Simulation summary

| compound | space group | method | density of states within about 0.4 eV of the Fermi level [states/eV per atom] |
|---|---|---|---|
| La2InGe2 | P4/mbm | DFT-PBEsol | 0.475 |